DFT results

CuTa2W5 [Pm], at the lattice parameters of TiTa2W5 by HSE03 -> calculated E_gap 0.00 eV
CoCu4Al2 [R-3m] by HSEsol -> calculated E_gap 0.00 eV
TiSb4 [Ibam], on the lattice of TiBi4 by HSE06+D3(BJ) -> calculated E_gap 0.00 eV
HfSnS2Te2 [P-3m1], -1% biaxial strain in the (0001) plane by r²SCAN+D3(BJ) -> calculated E_gap 0.00 eV